## Cd2Hg2ZnSe5 (R3m)
r²SCAN results
remark: doubtful
κ_L along the c axis at 300 K: 0.524 W/mK

## SbCrF6 (R-3)
HSE06 results
remark: doubtful: it relaxed to a cell whose proportions differ from the given one's by over 8%; without LO-TO splitting
highest-frequency Γ mode without LO–TO splitting: 597 cm^-1

## ordered Rb0.5K0.5HI2 (I222, no. 23)
PBEsol results
remark: doubtful
conduction-band effective mass: 0.29 m_0

## CuIrPt (P4/nmm, no. 129)
LDA results
ΔH_f: -0.04 eV per atom